Computed values

## the reactant complex of the gas-phase abstraction Rh(EtCp)(CO)2 + O → Rh(cyclo[C(CH2CH2)CHCHCHCH])(CO)2 + OH, triplet
ωB97X-D3(BJ) results
entropy at 298 K and 1 bar relative to the separated reactants: -117.9 J/(mol K)
Rh-O distance (additional bond between the two reactants): 2.28 Å
Rh-O Mayer bond order (additional bond between the two reactants): 0.61
total Hirshfeld charge on the first reactant's atoms: 0.32 e
net spin population on the first reactant's atoms: 0.64

## the product complex of the gas-phase protolysis RuCl2(CO)3 + HI → RuClI(CO)3 + HCl, singlet
ωB97X-D3(BJ) results
entropy at 298 K and 1 bar relative to the separated reactants: -145.1 J/(mol K)
Cl-H distance (additional bond between the two reactants): 2.04 Å
Cl-H Mayer bond order (additional bond between the two reactants): 0.15
total Hirshfeld charge on the first reactant's atoms: 0.14 e

## reactant complex of the gas-phase protolysis Ni(dmap)2 + N2H4 → Ni(NH2NH)(dmap) + Hdmap, singlet; Hdmap: 1-dimethylamino-2-propanol, dmap: 1-dimethylamino-2-propoxide
ωB97X-D3(BJ) results
entropy at 298 K and 1 bar relative to the separated reactants: -148.1 J/(mol K)
total Hirshfeld charge on the first reactant's atoms: 0.01 e

## reactant complex of the gas-phase ligand exchange Rh(acac)(cod) + AlH(CH3)2 → RhH(cod) + Al(acac)(CH3)2, singlet; acac: acetylacetonate, cod: 1,5-cyclooctadiene
ωB97X-D3(BJ) results
entropy at 298 K and 1 bar relative to the separated reactants: -182.1 J/(mol K)
total Hirshfeld charge on the first reactant's atoms: 0.33 e

## the reactant complex of the gas-phase reaction Mo((CH3)3CN)2(N(CH3)2)2 + SiH3OH → Mo((CH3)3CN)2(N(CH3)2)(OSiH3) + HN(CH3)2, singlet; second reactant: a molecular model of a lone silanol, in its smallest model; surface modeled: silica
ωB97X-D3(BJ) results
entropy at 298 K and 1 bar relative to the separated reactants: -175.9 J/(mol K)
total Hirshfeld charge on the first reactant's atoms: 0.12 e

## the product complex of the gas-phase abstraction GaF3 + GeH3 → GaF2 + GeH3F, doublet
ωB97X-D3(BJ) results
entropy at 298 K and 1 bar relative to the separated reactants: -129.0 J/(mol K)
total Hirshfeld charge on the first reactant's atoms: -0.35 e
net spin population on the first reactant's atoms: 0.99

## pre-reactive complex for the protonolysis reaction Ta(CH3)3Cl2 + PH3 → Ta(CH3)3(PH2)Cl + HCl in the gas phase, S = 0
ωB97X-D3(BJ) results
entropy at 298 K and 1 bar relative to the separated reactants: -158.2 J/(mol K)
total Hirshfeld charge on the first reactant's atoms: -0.23 e

## the reactant complex of the gas-phase protolysis TaClF4 + HCl → TaCl2F3 + HF, singlet
ωB97X-D3(BJ) results
entropy at 298 K and 1 bar relative to the separated reactants: -124.6 J/(mol K)
total Hirshfeld charge on the first reactant's atoms: -0.22 e

## pre-reactive complex for the protonolysis reaction Nb(CH3)3Cl2 + HCOOH → Nb(HCOO)(CH3)3Cl + HCl in the gas phase, S = 0
ωB97X-D3(BJ) results
entropy at 298 K and 1 bar relative to the separated reactants: -161.9 J/(mol K)
total Hirshfeld charge on the first reactant's atoms: -0.09 e

## reactant complex of the gas-phase protolysis MoH2(EtCp)2 + CH3OH → MoH(CH3O)(EtCp)2 + H2, S = 0
ωB97X-D3(BJ) results
entropy at 298 K and 1 bar relative to the separated reactants: -152.0 J/(mol K)
total Hirshfeld charge on the first reactant's atoms: 0.07 e

## reactant complex of the gas-phase oxidative addition MoCp(CO)(NO) + HBr → MoHCpBr(CO)(NO), S = 0
ωB97X-D3(BJ) (ωB97X-V for some structures) results
entropy at 298 K and 1 bar relative to the separated reactants: -138.7 J/(mol K)

## product complex of the gas-phase ligand exchange Ru(Me-amd)2(CO)2 + SiH2I2 → Ru(Me-amd)I(CO)2 + SiH2IN(C(CH3)(NCH3))(CH3), singlet; Me-amd: N,N'-dimethylacetamidinate
ωB97X-D3(BJ) results
entropy at 298 K and 1 bar relative to the separated reactants: -191.0 J/(mol K)
Ru-I distance (additional bond between the two reactants): 2.77 Å
Ru-I Mayer bond order (additional bond between the two reactants): 0.53
total Hirshfeld charge on the first reactant's atoms: 0.23 e

## product complex of the vapor-phase ligand redistribution SiHCl2CH3 + Al(CH3)3 → SiCl2(CH3)2 + AlH(CH3)2, S = 0
ωB97X-D3(BJ) results
entropy at 298 K and 1 bar relative to the separated reactants: -167.0 J/(mol K)
Cl-Al distance (additional bond between the two reactants): 2.56 Å
Cl-Al Mayer bond order (additional bond between the two reactants): 0.31
total Hirshfeld charge on the first reactant's atoms: 0.06 e

## the reactant complex of the gas-phase oxidative addition Rh(CH2CHCH2)(CO) + HBr → RhH(CH2CHCH2)Br(CO), singlet
ωB97X-D3(BJ) results
entropy at 298 K and 1 bar relative to the separated reactants: -133.2 J/(mol K)
total Hirshfeld charge on the first reactant's atoms: -0.17 e

## product complex of the vapor-phase ligand redistribution Pt(CH3)Cl(CO)2 + Al(CH3)3 → Pt(CH3)2(CO)2 + Al(CH3)2Cl, S = 0
ωB97X-D3(BJ) results
entropy at 298 K and 1 bar relative to the separated reactants: -184.1 J/(mol K)
Pt-Al distance (additional bond between the two reactants): 2.65 Å
Pt-Al Mayer bond order (additional bond between the two reactants): 0.43
total Hirshfeld charge on the first reactant's atoms: 0.15 e

## product complex of the vapor-phase ligand redistribution WBr5 + SiH(CH3)3 → WHBr4 + SiBr(CH3)3, total electron spin 1/2
ωB97X-D3(BJ) results
entropy at 298 K and 1 bar relative to the separated reactants: -172.2 J/(mol K)
total Hirshfeld charge on the first reactant's atoms: -0.17 e
net spin population on the first reactant's atoms: 1.01

## product-side complex in the gas-phase protolytic ligand exchange RhF5I + HI → RhF4I2 + HF, total electron spin 1/2
ωB97X-D3(BJ) results
remark: spin-contaminated; a ground state's spin is unsure
entropy at 298 K and 1 bar relative to the separated reactants: -125.8 J/(mol K)

## intermediate of the gas-phase ligand exchange Sc(Me-amd)Cp2 + AlH3 → ScH(Me-amd)Cp + AlH2Cp, singlet, with both the old and the new bonds; Me-amd: N,N'-dimethylacetamidinate
ωB97X-D3(BJ) results
entropy at 298 K and 1 bar relative to the separated reactants: -156.9 J/(mol K)
Sc-Al distance (additional bond between the two reactants): 3.23 Å
Sc-Al Mayer bond order (additional bond between the two reactants): 0.22
total Hirshfeld charge on the first reactant's atoms: 0.20 e

## product complex of the vapor-phase ligand redistribution Nb(C2H5)F4 + Zn(C2H5)2 → Nb(C2H5)2F3 + Zn(C2H5)F, S = 0
ωB97X-D3(BJ) results
entropy at 298 K and 1 bar relative to the separated reactants: -200.2 J/(mol K)
F-Zn distance (shorter additional bond between the two reactants): 2.16 Å
F-Zn Mayer bond order (shorter additional bond between the two reactants): 0.21
F-Zn distance (longer additional bond between the two reactants): 2.21 Å
F-Zn Mayer bond order (longer additional bond between the two reactants): 0.18
total Hirshfeld charge on the first reactant's atoms: -0.17 e

## the reactant complex of the gas-phase ligand exchange ScCl3 + Si(CH3)3(N(CH3)2) → Sc(N(CH3)2)Cl2 + SiCl(CH3)3, singlet
ωB97X-D3(BJ) results
entropy at 298 K and 1 bar relative to the separated reactants: -191.4 J/(mol K)
total Hirshfeld charge on the first reactant's atoms: -0.36 e

## product complex of the gas-phase silylation Ni(tmeda)Cl2 + SiH4 → Ni(tmeda)(SiH3)Cl + HCl, triplet; tmeda: tetramethylethylenediamine
ωB97X-D3(BJ) results
entropy at 298 K and 1 bar relative to the separated reactants: -125.3 J/(mol K)
total Hirshfeld charge on the first reactant's atoms: 0.16 e
net spin population on the first reactant's atoms: 1.85

## reactant complex of the gas-phase protolysis Hf(N(CH3)2)3Cp + N2H4 → Hf(N(CH3)2)2(NH2NH)Cp + HN(CH3)2, S = 0
ωB97X-D3(BJ) results
entropy at 298 K and 1 bar relative to the separated reactants: -188.1 J/(mol K)
total Hirshfeld charge on the first reactant's atoms: -0.16 e

## reactant complex of the gas-phase ligand exchange Ru(CH3)Cp(CO)2 + AlCl3 → Ru(CH3)Cl(CO)2 + AlCpCl2, S = 0
ωB97X-D3(BJ) results
entropy at 298 K and 1 bar relative to the separated reactants: -169.7 J/(mol K)
O-Al distance (additional bond between the two reactants): 1.97 Å
O-Al Mayer bond order (additional bond between the two reactants): 0.49
total Hirshfeld charge on the first reactant's atoms: 0.27 e

## product complex of the vapor-phase ligand redistribution AlH2F + SiH4 → AlH3 + SiH3F, S = 0
ωB97X-D3(BJ) results
entropy at 298 K and 1 bar relative to the separated reactants: -122.7 J/(mol K)
total Hirshfeld charge on the first reactant's atoms: -0.12 e

## the reactant complex of the gas-phase abstraction Ti(N(CH3)2)2Cl2 + H → Ti(CH3NCH2)(N(CH3)2)Cl2 + H2, doublet
ωB97X-D3(BJ) results
entropy at 298 K and 1 bar relative to the separated reactants: -64.3 J/(mol K)
total Hirshfeld charge on the first reactant's atoms: -0.01 e
net spin population on the first reactant's atoms: 0.03

## initial complex of CoCl2 with SiH2I2 on the gas-phase ligand-exchange pathway to CoClI + SiH2ClI, spin multiplicity 4
ωB97X-D3(BJ) results
entropy at 298 K and 1 bar relative to the separated reactants: -147.5 J/(mol K)
Co-I distance (additional bond between the two reactants): 2.79 Å
Co-I Mayer bond order (additional bond between the two reactants): 0.37
total Hirshfeld charge on the first reactant's atoms: -0.42 e
net spin population on the first reactant's atoms: 2.87

## pre-reaction complex of the gas-phase protolysis TaCl5 + CH3C(O)OH → Ta(CH3C(O)O)Cl4 + HCl, S = 0
ωB97X-D3(BJ) results
entropy at 298 K and 1 bar relative to the separated reactants: -162.8 J/(mol K)
total Hirshfeld charge on the first reactant's atoms: -0.24 e

## reactant complex of the gas-phase reaction MoCp2 + cyclo[NHSiH2NHSiH2] → MoH(cyclo[NSiH2NHSiH2])Cp2, triplet; second reactant: a molecular model of a silazane ring of two Si; surface modeled: silicon nitride
ωB97X-D3(BJ) results
remark: a structure keeps a stray imaginary mode
entropy at 298 K and 1 bar relative to the separated reactants: -137.4 J/(mol K)

## intermediate in the gas-phase ligand metathesis VCl4 + AlH(CH3)2 → VHCl3 + Al(CH3)2Cl, doublet, old and new bonds simultaneously present
ωB97X-D3(BJ) results
entropy at 298 K and 1 bar relative to the separated reactants: -157.0 J/(mol K)
V-Al distance (additional bond between the two reactants): 2.97 Å
V-Al Mayer bond order (additional bond between the two reactants): 0.22
total Hirshfeld charge on the first reactant's atoms: -0.09 e
net spin population on the first reactant's atoms: 1.03

## an intermediate of the gas-phase insertion WO2Cl2 + GeH2 → WO2(GeH2Cl)Cl, singlet, with both the old and the new bonds
ωB97X-D3(BJ) results
entropy at 298 K and 1 bar relative to the separated reactants: -157.1 J/(mol K)
total Hirshfeld charge on the first reactant's atoms: -0.22 e

## initial complex of MoH2Cl2 with BH3 on the gas-phase ligand-exchange pathway to MoH3Cl + BH2Cl, spin triplet
ωB97X-D3(BJ) results
entropy at 298 K and 1 bar relative to the separated reactants: -147.0 J/(mol K)
Mo-B distance (additional bond between the two reactants): 2.18 Å
Mo-B Mayer bond order (additional bond between the two reactants): 0.59
Mo-H distance (additional bond between the two reactants): 2.26 Å
Mo-H Mayer bond order (additional bond between the two reactants): 0.14
H-B distance (additional bond between the two reactants): 1.28 Å

## reactant complex of the gas-phase abstraction Ir(acac)(cod) + CH3 → Ir(cyclo[CH2CH2CHCHCH2CHCHCH])(acac) + CH4, doublet; acac: acetylacetonate, cod: 1,5-cyclooctadiene
ωB97X-D3(BJ) results
entropy at 298 K and 1 bar relative to the separated reactants: -148.3 J/(mol K)
Ir-C distance (additional bond between the two reactants): 2.15 Å
Ir-C Mayer bond order (additional bond between the two reactants): 0.91
total Hirshfeld charge on the first reactant's atoms: 0.15 e
net spin population on the first reactant's atoms: 0.79